compound & case & method & remark & result \\
\hline
short-circuited Al(111)/wurtzite AlN(0001)/Al(111) capacitor & 8 cation planes thick, fcc Al strained to fit the film, abrupt single-domain model, polarized from bottom to top, with one N vacancy in the layer of cation plane 5 from the bottom, one per 58 Å², neutral cell & r2SCAN+rVV10 & not checked against measurements; an electrode reconstructed & formation energy of a vacancy with respect to N$_2$ at 0 K, without correction 6.02 eV; excess Bader electron count due to the defect, summed over the bottom electrode's own atoms 0.26; number of electrons donated by the defect to the top electrode's own atoms (Bader analysis) -0.13 \\
a shorted capacitor of wurtzite AlN (0001) between MoSi2(110) electrodes & 8 cation planes thick, tetragonal MoSi2 strained to fit the film, abrupt single-domain model, polarized from bottom to top, with one N vacancy in the outermost layer at the top interface, one per 75 Å², neutral cell & RPBE on r2SCAN+rVV10 geometries & not checked against measurements; an electrode reconstructed & formation energy of a vacancy with respect to N$_2$ at 0 K, without correction 2.56 eV \\